Computed values

| crystal | system | theory | remark | result |
|---|---|---|---|---|
| C_i near SiO2/4H-SiC on the polar (0001) and (0001̄) faces (model 3) | 0.6 Å into the amorphous SiO2 from interface 2, the C face, (000-1), of 4H-SiC against SiO2, bonded to 1 C + 1 O at charge +2, bonded to 1 C + 1 H + 2 Si at charge -2 | DFT-r2SCAN | one site in one model; includes a wider rearrangement of the stack; the defect moves or rebonds away from this site; the same calculation in HSE06 missed its lab check | effective correlation energy U_eff at charge state -1 0.59 eV |
| self-trapped holes (a peroxide at charge +2) in amorphous Ga-Zn oxide (Ga:Zn = 1:1) | on atoms within a few Å of an O site at the VBM, initially bonded to Ga (1.85 Å), Zn (1.92 Å) and Zn (2.04 Å) | DD-PBE0 | a learned potential made the glass; not checked against measurements, and a related check on crystals missed; a single hole may be bound too weakly; one site in one model; a lower form of another sort isn't counted | effective electron correlation energy (U) -1.78 eV |
| In on Al's site near the interface of Al2O3 on As-terminated In0.5Ga0.5As(001) | 0.4 Å from the upper As-terminated (001) face of In0.5Ga0.5As, interface 1, into amorphous Al2O3, 4 O bonded | DFT-r2SCAN | one site in one model; includes a wider rearrangement of the stack; not converged with the cell's size; the same calculation in HSE06 missed its lab check | effective correlation energy U_eff at charge state -1 -0.44 eV |
| O vacancy near the o-HfO2(100)/a-SiO2 interface | in orthorhombic HfO2, 0.3 Å from interface 2, at a mixed 2Hf/1Si coordinated site | HISS | one site in one model; a nearby site is lower; a lower state of another sort isn't counted; the same calculation in HSE06 missed its lab check | effective correlation energy U_eff at charge state 0 2.72 eV |
| interstitial H in the GeO2/Ge(111) interface region | 2.9 Å into Ge from interface 1, 1 Ge bonds at q = +1, 1 Ge bonds at q = -1 | HISS | one site in one model; its depth differs with its charge; the same calculation in HSE06 missed its lab check | effective correlation energy U_eff at charge state 0 0.25 eV |
| W-on-Hf substitution near the interface between an amorphous HfO2 overlayer and a WS2 monolayer | layer: amorphous HfO2, distance from interface 1: 2.2 Å, bonded atoms: 7 O | HSE06+D3(BJ) | one site in one model; the defect moves or rebonds away from this site; this method missed its lab check | effective correlation energy U_eff at charge state -1 0.90 eV |
| interstitial O in amorphous In-Ga-Zn oxide (In:Ga:Zn = 3:1:2) | at a site where it rests at charge 0 as a peroxide ion, with O bonded to Ga at 1.86 Å, In at 2.27 Å, and O bonded to Zn at 2.02 Å, In at 2.32 Å | DFT-HSE06 | a learned potential made the glass; not checked against measurements, and a related check on crystals missed; a single hole may be bound too weakly; one site in one model | effective electron correlation energy (U) -1.05 eV |
| oxygen interstitial near the heterointerface of an amorphous HfO2 film on amorphous InGaZnO4 | 5.5 Å from interface 2 in a-HfO2, coordinated by 2 Hf and 1 O in the +2 charge state and by 3 Hf in the -2 charge state | TASK | one site in one model; the defect moves or rebonds away from this site; its depth differs with its charge; the same calculation in HSE06 missed its lab check | effective correlation energy U_eff at charge state +1 -0.25 eV; effective correlation energy U_eff at charge state 0 1.28 eV |
| carbon interstitial near the heterointerface of an amorphous SiO2 film on amorphous InGaZnO4 | 1.4 Å into amorphous InGaZnO4 from interface 2, bonded to 1 Ga + 2 O at charge +2 and to 2 O + 1 Zn at charge 0 | DFT-r2SCAN | one site in one model; includes a wider rearrangement of the stack; the defect moves or rebonds away from this site; not converged with the cell's size; the same calculation in HSE06 missed its lab check | effective correlation energy U_eff at charge state +1 -1.64 eV |
| interstitial H near the interface of SiO2 on Si0.5Ge0.5(001) strained to Si | in Si0.5Ge0.5, 4.0 Å from interface 2, bonds to 2 Si in charge state +1, to 1 Si in charge state -1 | HISS | one site in one model; its depth differs with its charge; the same calculation in HSE06 missed its lab check | effective correlation energy U_eff at charge state 0 -0.40 eV |
| an interstitial O2 molecule in amorphous Ga-Zn oxide (Ga:Zn = 1:2) | at a site beside a void where it rests at charge 0 as a triplet O2 molecule, with O bonded to Zn at 2.46 Å, and O bonded to Zn at 2.36 Å | DD-PBE0 | a learned potential made the glass; not checked against measurements, and a related check on crystals missed; one site in one model | effective electron correlation energy (U) 0.55 eV |
| •N≡Ga3 center near the interface of Si3N4 on GaN(1-100) | distance from interface 1 into the GaN: 0.8 Å | HISS | one site in one model; the carrier is trapped on other atoms nearby; the same calculation in HSE06 failed its lab check on Si and SiC | effective correlation energy U_eff at charge state 0 0.44 eV |
| O-site N near the a-Al2O3/a-In3GaZn2O8 interface | 0.1 Å deep in the a-In3GaZn2O8 layer measured from interface 1, bonded to 1 Al, 1 Ga and 1 In | TASK | one site in one model; includes a wider rearrangement of the stack; not converged with the cell's size; its depth differs with its charge; the same calculation in HSE06 missed its lab check | effective correlation energy U_eff at charge state +1 -1.09 eV |
| interstitial O near the interface of SiO2 on Si0.75Ge0.25(001) strained to Si | in a-SiO2, 1.9 Å from interface 1, nearest neighbours 1 Ge + 2 Si (q = +1) and 2 Si (q = -2) | TASK | one site in one model; its depth differs with its charge; the same calculation in HSE06 missed its lab check | effective correlation energy U_eff at charge state 0 3.94 eV |
| a-La2O3/a-SiO2 interface with a nearby oxygen vacancy | layer: amorphous La2O3, distance from interface 1: 2.4 Å, bonded atoms: 3 La | TASK | one site in one model; not converged with the cell's size; a broken-symmetry spin state; the same calculation in HSE06 missed its lab check | effective correlation energy U_eff at charge state -1 0.39 eV |
| Al2SiO5/GaN(0001) interface with a nearby oxygen vacancy | d = 3.0 Å into a-Al2SiO5 from interface 1 (GaN Ga face (0001) / Al2SiO5), site bonded to 1×Al + 1×Si | DFT-HSE06 | one site in one model; includes a wider rearrangement of the stack; not converged with the cell's size; a lower structure may be missing; this method missed its lab check | effective correlation energy U_eff at charge state +1 -1.59 eV |